First-principles data

Within GGA-PBEsol, iodine substituting for sulfur in ordered CdS0.5Se0.5 (P-4m2, tetragonal) (+3% (001) epitaxial strain, dopant fraction 1/8) (remark: doubtful) is found to have an energy of substitution of 0.63 eV.

ordered Ta0.5Nb0.5Co2 (P-3m1, trigonal) was studied in GGA-PBE, where its cell length a equals 4.767 angstrom and its unit-cell edge length c equals 7.729 angstrom.

WMo3 (C2/m) was studied in EAM (force field), where its bulk modulus K equals 295 GPa.

Ag (Fm-3m, cubic) was studied in r²SCAN, where its Fermi-level density of states equals 0.253 states/eV per atom and its average Fermi velocity equals 14.97 10⁵ m/s.

Within GGA-PBEsol, Cu2InGaSe4 (copper indium gallium selenide) (I-42m, tetragonal) is found to have a density of 5.731 g cm⁻³, an average distance from each atom to its closest neighbor of 2.421 angstrom, a cell length a of 5.684 angstrom, a unit-cell edge length c of 11.25 angstrom, a mean interatomic distance between indium and its 4 nearest neighbouring atoms of 2.617 angstrom and a mean interatomic distance between gallium and its 4 nearest neighbouring atoms of 2.441 angstrom.

Within r²SCAN+D3(BJ), a neutral antimony antisite on the bismuth site (next to 4 Se and 2 Te) in a sheet of Bi2InSbTe3Se3 (pure-element reservoirs, 20-atom supercell) (remark: doubtful: it includes the strain energy of another functional's geometry) is found to have an E_form of 0.44 eV.

Bismuth substituting for tellurium in a sheet of HfTeS2 (x_Bi = 25%) was studied in GGA-PBEsol (remark: doubtful), where its vacuum work function equals 4.68 eV.

The (10-11) surface of Hf2N2Se (P-3m1) (5.6 Å film) was studied in vdW-DF, where its vacuum work function equals 3.07 eV.

Within rVV10, a freestanding sheet of GeSb2Te4 (R3m, rhombohedral) (1-layer-thick film) (remark: doubtful) is found to have an electron affinity χ of 4.44 eV.

The (001) surface of B-Ta2O5 (C2/c) (5.4 Å film) was studied in GGA-PBEsol, where its electron affinity χ equals 4.86 eV. As measured, Ta2O5 (phase not stated) has an electron affinity of 3.3 eV.

Within GGA-PBEsol, a neutral missing aluminum atom in a sheet of AlSb (aluminum antimonide) (periodic cell with 36 atoms) is found to have an electronic density of states near the Fermi level (within about 0.4 eV) of 0.509 states/eV per atom.

A freestanding sheet of ordered AlSe0.5S0.5 (R3m, rhombohedral) (3-layer) was studied in HSE03, where its calculated band gap equals 2.06 eV.

Bi2Sb2S3Te2Se (Cm, monoclinic) was studied in LDA, where its energy of mixing ΔE_mix (reference states: Bi2Sb2S3Te3 and Bi2Sb2S3Se3, both in space group Cm) equals -3.356 meV/atom.

Magnesium substituting for sodium in NaAlSi (sodium aluminum silicide) (P4/nmm, tetragonal) (x_Mg = 12.5%) was studied in r²SCAN, where its electronic density of states near the Fermi level (within about 0.4 eV) equals 0.152 states/eV per atom.

Within GGA-PBEsol, a (100)-oriented surface of Hg2MgSTe2 (Imm2, orthorhombic) (4.5 Å thick layer) is found to have a surface energy of 0.25 J/m2.

Sn3STe2 (P-3m1, trigonal) was studied in GGA-PBEsol (remark: doubtful), where its shear modulus (VRH average) equals 30.23 GPa, its E_VRH equals 75.70 GPa, its C11 equals 90.34 GPa, its C12 equals 26.61 GPa, its C13 equals 38.54 GPa and its C33 equals 70.28 GPa.

A (110)-oriented surface of full-Heusler TiFe2Sn (8.4 Å thick layer) was studied in WC (remark: doubtful: it includes the strain energy of another functional's geometry), where its surface energy equals 2.28 J/m2.

Tm2CdS4 thiospinel was studied in LDA, where its magnetization M equals 0.54 Bohr magnetons per atom.

Within PET-OMat-S (machine-learned potential), Pt10TlInAsP (Pmm2) is found to have a shear modulus (VRH average) of 51.30 GPa, an E_VRH of 140.8 GPa, a highest Γ-point phonon frequency of the simulation cell of 305.0 1/cm and an energy of mixing ΔE_mix (reference states: Pt10Tl2AsP and Pt10In2AsP, both in space group Pmmm) of -0.478 meV/atom.

Iron substituting for cobalt (next to 4 Co) in τ-Co23B6 (substitution level 1/23) was studied in GGA-PBEsol, where its energy of substitution equals -0.37 eV.

Within GGA-PBE, nitrogen substituting for oxygen in rutile GeO2 (substitution level 1/16) is found to have a cell length a of 4.501 angstrom, a unit-cell edge length c of 2.916 angstrom, a mean distance between the dopant and its 3 nearest neighbours of 1.941 angstrom and a ΔV/V (per-atom volumes) of 0.882 %.

Within GGA-PBE, a (111)-cut slab of Ag3In intermetallic (approx. thickness 10 Å, Li instead of the outermost Ag) is found to have a vacuum work function of 3.63 eV.

Within LDA, a neutral Cu interstitial in cubic perovskite CsCdF3 (Pm-3m) (40-atom cell) (remark: doubtful) is found to have a calculated largest energy gap near the Fermi level of 0.787 eV.

A (100)-oriented surface of InBi intermetallic (P4/nmm, tetragonal) (12.4 Å thick layer) was studied in AM05 (remark: doubtful: it includes the strain energy of another functional's geometry), where its surface energy equals 0.45 J/m2.